Compound & Space group & Theory & Density [g/cm³] & Signed distance to the hull of all other phases (positive above) [meV atom⁻¹] & Atomisation energy per atom [eV atom⁻¹] \\
\hline
In$_2$MgNa$_2$S$_5$ & R3m & r²SCAN+rVV10 & 3.76 & 32 & 3.68 \\